Calculated properties

According to r2SCAN+rVV10, the band of the symmetric N-H stretch of weakly hydrogen-bonded NH2 bonded to Si (one mode per cell) at the reacting site before the step N-H* + HfCl4 → N-HfCl3* + HCl on amorphous Si3N4 with 4.3 NH2/nm² and 4.3 NH/nm² (in-plane cell area of 1.2 nm²) (remark: such values missed their lab check in r2SCAN+rVV10; one small patch, and a learned potential made the glass; rough for a hydrogen-bonded group) has an anharmonic wavenumber (Morse estimate) of 3282 cm-1.